Computed values

(0001) face of bare cobalt, ordered monolayer of the sulfonic acid C6H6O3S (R-SO3H → RSO3* + ½ H2, R = phenyl), grafting density 3.17 molecules/nm², 1 per simulation cell
functional: rev-vdW-DF2
remark: not checked against measurements
per-molecule reaction energy ΔE_r (from the uncoated surface and gaseous reactant, ΔE_r < 0 favorable): -1.58 eV
ΔE_rxn per unit area (vs uncoated surface + gas, negative if exothermic): -5.0 eV/nm²
work function of the bare surface: 5.23 eV

monoclinic ZrO2, germanium–titanium defect pair (Ge_Zr–Ti_Zr), charge +1, spin 1/2, about C1 symmetry, nucleus: Zr with 7 O at 2.02 to 2.32 Å, 2.23 Å from the atom with the most spin
functional: HSE06
remark: a lower, rearranged state exists; the isotropic part is numerically unsure by about 3 MHz; the isotropic part lacks core polarization
⁹¹Zr hyperfine interaction tensor eigenvalue closest to zero: 5.73 MHz
⁹¹Zr hyperfine interaction tensor eigenvalue of second-largest magnitude: 7.78 MHz
⁹¹Zr principal hyperfine coupling constant of largest magnitude: 8.16 MHz

clean (110) surface of molybdenum, band of the C-H stretch of CH3 bonded to In and Mo (the lower in wavenumber of 2 such; one mode per cell) at the reacting site after the step InMe3 → InMe2* + Me*, lateral cell size 1.1 nm²
functional: r2SCAN+rVV10
remark: the product may have lower forms
mean internuclear distance r of the bonds taking part in the stretch: 1.137 Å
k_∥ (Cartesian, interatomic, along the bond): 20.6 eV/Å²

second intermediate in the aqueous cleavage of the Si-N bond of SiCl(OH)2-NHSiH3 (a cluster model of nitride with leftover Cl) by HO2⁻ (keeping its O-O bond), 3 further explicit waters, etchant at 1 mol/L, associative path; at this point: adduct
functional: B3LYP-D4/C-PCM
Si–N_LG distance (LG: leaving group): 1.907 Å

bare monoclinic HfO2(-111), Cl atom (in Cl3Ti; bonded to Ti, and to Hf of the surface) of the adsorbed product of the step TiCl3* → TiCl2* + Cl* (earlier: TiCl4 dissociates at its bond to Cl), coverage 0.76 per nm²
functional: r2SCAN on r2SCAN+rVV10 geometries
remark: the product may have lower forms
Q_Bader of Cl (ground state): -0.61 e
final-state Bader charge of Cl, including the core-hole charge: 0.06 e
Bader electron gain ΔN of the adsorbate in response to core ionization (overestimates the transferred charge): 0.24

reconstructed amorphous SiO2 with F, one impact of a neutral 50 eV Ar atom, projectile launched perpendicular to the surface, aimed to miss fluorine 1.4 Å deep by 0.56 Å and silicon 2.3 Å deep by 0.92 Å, 0 K substrate, depths taken from the highest host atom, negative above it
functional: r2SCAN molecular dynamics
remark: one trajectory, not a mean; a learned potential made the glass
kinetic energy carried by the projectile 29.5 fs into the trajectory: 6.30 eV
kinetic energy carried by the projectile 41.8 fs into the trajectory: 4.78 eV
kinetic energy carried by the projectile 70.1 fs into the trajectory: 2.88 eV
kinetic energy carried by the projectile 119.4 fs into the trajectory: 1.41 eV
kinetic energy carried by the projectile 189.5 fs into the trajectory: 1.34 eV
kinetic energy carried by the projectile 251.9 fs into the trajectory: 0.35 eV

normal Si-O bond near the interface of a-La2O3 on a-SiO2, 2.7 Å into the amorphous SiO2 from interface 1, total charge 0, reaction: among the atoms of Si-O + HF, a step that breaks La-F, La-O, La-O, La-O, La-F, O-Si and O-H and forms La-O, La-O, La-O, La-O, La-H, O-H and Si-F
functional: r²SCAN
remark: one path at one site in one model; may include a change elsewhere in the stack; not checked against measurements
reaction energy, ΔE: 0.55 eV

clean α-Al2O3(1-102) surface, etch step *OH + *OH → *O + H2O(g) (H2O forming from OH and a neighbouring OH; once the site has reacted with 2 HF), periodic slab with a lateral area of 1.22 nm²
functional: HSE06-D3(BJ)//r2SCAN+rVV10
remark: not checked against measurements; the initial surface may have a lower form; the product is barely a minimum
backward barrier from the surface-bound products: 0.03 eV